Calculated properties

Formula; Symmetry; Case; Method; Principal ¹³C hyperfine value (smallest in size) [MHz]; Principal ¹³C hyperfine value (middle in size) [MHz]; Principal ¹³C hyperfine value (largest in size) [MHz]; Core-polarization part of the isotropic ¹³C hyperfine coupling [MHz]
C; Fd-3m; Mg on C's site next to Si on C's site, charge -1, spin 1/2, about Cs symmetry, nucleus: C with 4 C at 1.52 to 1.55 Å, 4.33 Å from the atom with the most spin; HSE06; 17.0; 17.2; 20.6; -0.48